Crystal; System; Functional; Remark; Mean bond distance from O to its 2 nearest-neighbor cations at the surface the polarization points away from [Å]; Average Bader charge of O bonded to 2 cations at the negative polar face [e]; Mean bond distance from O to its 3 nearest-neighbor cations at the surface the polarization points away from [Å]; Average Bader charge of O bonded to 3 cations at the negative polar face [e]; Mean bond distance from O to its 4 nearest-neighbor cations at the surface the polarization points away from [Å]; Average Bader charge of O bonded to 4 cations at the negative polar face [e]
unsupported 6-cation-layer (111) slab cleaved from ferroelectric o-HfO2 (Pca21); P along c, adsorption of 1 OH⁻ on the P+ surface and 1 H⁺ on the P− surface per 45 Å²; r2SCAN+rVV10; not checked against measurements; 2.00; -1.28; 2.14; -1.33; 2.17; -1.33